Calculated properties

a cubic GaN (110) slab model (rock salt, Fm-3m, 5 cation layers, no substrate) (bare) was studied in r2SCAN+rVV10 (remark: not checked against measurements; unsure, as the film's gap is nearly or fully closed in r2SCAN+rVV10; it may have no barrier to the lower form; only metastable), where its energy above the lowest structure found for this film equals 600 meV per cation.